DFT results

At the r2SCAN level, SrPdGa6 [P4/mmm] shows a ratio of absorption cross-section to particle volume for a small sphere suspended in water at wavelengths of 400 to 700 nm of 14 μm²/μm³ and a ratio of absorption cross-section to particle volume for a small sphere suspended in water at wavelengths of 700 to 1350 nm of 5.2 μm²/μm³.
At the r2SCAN level, Sc2TiCo5B2 [P4/mbm] shows a modulus of elasticity in shear of 123 GPa, an E of 300 GPa, a negative ratio of transverse to axial strain of 0.22, a calculated density of 6.61 g cm⁻³, a bulk modulus under hydrostatic loading of 178 GPa and a universal anisotropy of 0.01.